{"formula": "Ca4Hg3Cd", "sg": "R-3m", "xc": "r²SCAN", "mean atoms-in-molecules (AIM) charge on Ca [e]": 1.35, "mean atoms-in-molecules (AIM) charge on Hg [e]": -1.44, "mean atoms-in-molecules (AIM) charge on Cd [e]": -1.09}
{"formula": "InPtS", "sg": "Pmn2_1", "xc": "r²SCAN", "mean atoms-in-molecules (AIM) charge on Pt [e]": -0.34, "mean atoms-in-molecules (AIM) charge on In [e]": 0.91, "mean atoms-in-molecules (AIM) charge on S [e]": -0.56}